DFT results

Compound  System  Theory  Remark  Result
a parallel bilayer of MoSi2N4 midway between AbBcBbA BcCaCcB and AbBcBbA CaAbAaC stacking  sites lettered from the bottom, anions in capitals  r²SCAN+rVV10  not checked against measurements  energy relative to AbBcBbA BcCaCcB stacking 12.50 meV per unit cell; vertical separation between the closest atomic planes of neighboring layers 3.078 Å
parallel bilayer of WSi2N4 on MoSi2N4 in AbBcBbA CaAbAaC stacking  sites lettered from the bottom, anions in capitals, strained to a common lattice  DFT-LDA  not checked against measurements  energy relative to AbBcBbA BcCaCcB stacking -0.06 meV per unit cell; vertical separation between the closest atomic planes of neighboring layers 2.999 Å; change in electrostatic potential from the bottom vacuum to the top vacuum -137.1 mV; interlayer C-mode frequency (rigid-layer approximation) 15.5 cm-1; interlayer breathing mode frequency in the rigid-layer approximation 25.7 cm-1